Calculated properties

## GdP$_5$ (gadolinium phosphide) in #11
r2SCAN results
largest spin moment within a sphere: 7.04 μB